First-principles data

[PET-OMat-S (machine-learned potential)] tetragonal Ca2NiO3F [P4/nmm]: elastic stiffness constant C44 = 33.31 GPa, isotropic Poisson ratio (VRH) = 0.319, longitudinal acoustic velocity (polycrystalline average) = 6.378 km s⁻¹, aggregate shear-wave velocity V_S = 3.291 km s⁻¹, elastic-constant Debye temperature T_D = 473.7 K
[MACE-MPA-0+D3(BJ) (machine-learned potential)] rhombohedral BaIn2O4 [R-3m], lattice fixed to that of BaBi2O4: elastic stiffness constant C44 = 16.47 GPa, isotropic Poisson ratio (VRH) = 0.202
[PET-MAD-S 1.6 (machine-learned potential)] trigonal CdTiSeO6 [P-31c]: elastic stiffness constant C44 = 37.09 GPa, isotropic Poisson ratio (VRH) = 0.329, longitudinal acoustic velocity (polycrystalline average) = 6.173 km s⁻¹, aggregate shear-wave velocity V_S = 3.118 km s⁻¹, elastic-constant Debye temperature T_D = 461.9 K
[PET-OMat-S (machine-learned potential)] tetragonal Ti2Al3 [I4/mmm]: elastic stiffness constant C44 = 96.81 GPa, isotropic Poisson ratio (VRH) = 0.280, longitudinal acoustic velocity (polycrystalline average) = 7.095 km s⁻¹, aggregate shear-wave velocity V_S = 3.919 km s⁻¹, elastic-constant Debye temperature T_D = 513.7 K